DFT results

We ran r²SCAN+rVV10 on NaAuI6 (P-1) and found that its mean atoms-in-molecules (AIM) basin volume for Na is 10.8 Å3, its mean atoms-in-molecules (AIM) basin volume for Au is 23.4 Å3 and its mean atoms-in-molecules (AIM) basin volume for I is 45.2 Å3.

When Sb-121 Mossbauer data on hexagonal Hf6IrSb2 (P-62m, hexagonal) is calculated with r2SCAN meta-GGA, the isomer shift (IS) at the Sb site relative to InSb is 2.38 mm/s, the Sb Mössbauer quadrupole coupling constant e²qQ is 0.90 mm/s, the principal component of the electric field gradient at the antimony site is -2.06 ×10²¹ V/m² and the asymmetry parameter of the electric field gradient at Sb is 0.00.

We ran r2SCAN meta-GGA on tetragonal La2ScAl2 (P4/mbm, tetragonal) and found that its Al–Al nearest-neighbor distance is 2.68 Å, its NN Sc–Al separation is 3.10 Å and its NN La–Al separation is 3.26 Å.

We ran r²SCAN+rVV10 on orthorhombic C4H11NO4 (Pca2_1, orthorhombic) and found that its mean atoms-in-molecules (AIM) basin volume for C is 7.8 Å3, its mean atoms-in-molecules (AIM) basin volume for H is 4.7 Å3, its mean atoms-in-molecules (AIM) basin volume for O is 16.1 Å3 and its mean atoms-in-molecules (AIM) basin volume for N is 8.6 Å3.